First-principles data

r2SCAN meta-GGA run on ordered Mg0.5Zn0.25Cd0.25Te (space group I-4, No. 82) finished: static relative permittivity = 9
DFT (PBEsol) run on CsHgInBr6 (space group P312) (remark: without LO-TO splitting) finished: top zone-centre optical mode = 181 cm-1
HISS run on SC16 GaAs (space group Pa-3, No. 205) finished: theoretical Eg = 0.3 eV; vs lab value: GaAs (cubic, F-43m): band gap 1.42 eV (direct)
PET-OMAD-S (machine-learned potential) run on ordered Sn0.1Ge0.9 (space group Imm2, No. 44) finished: G_Hill = 34.70 GPa, VRH-averaged elastic modulus E = 87.09 GPa, ν (Hill average) = 0.255, estimated Vickers hardness (empirical correlation) = 5.239 GPa, speed of sound (longitudinal, polycrystalline) = 4.433 km s⁻¹, polycrystalline transverse sound velocity = 2.542 km s⁻¹